When the (100) facet of WReCo2P2 (space group No. 31) (3.8 Å thick film) is calculated with PBE, the DOS within ~0.2 eV of EF is 1.105 states/eV per atom. When copper indium ditelluride (CuInTe2) (space group No. 12) is calculated with PBE, the DOS within ~0.2 eV of EF is 0.667 states/eV per atom and the average Fermi velocity is 5.664 10⁵ m/s. We ran vdW-DF-C09 on a sheet of NbWTe4 (space group Cm) (3 layers) and found that its DOS within ~0.2 eV of EF is 0.548 states/eV per atom. When AuCuAl2 (space group P21/m) is calculated with LDA, the DOS within ~0.2 eV of EF is 0.230 states/eV per atom. We ran LDA on the (11-20) facet of ordered Hf0.5Zr0.5 (space group No. 187) (16.1 Å thick film) and found that its DOS within ~0.2 eV of EF is 0.953 states/eV per atom. We ran LDA on the (11-20) surface of MgZr (space group R-3m) (7.6 Å film) and found that its DOS within ~0.2 eV of EF is 1.139 states/eV per atom. We ran WC on the (100) surface of HfNi2Si2 (space group I4/mmm) (7.4 Å film) and found that its DOS within ~0.2 eV of EF is 0.819 states/eV per atom. We ran r2SCAN+rVV10 on the (001) surface of ZrSi2 (space group Cmcm) (7.3 Å film) (remark: doubtful) and found that its DOS within ~0.2 eV of EF is 0.355 states/eV per atom.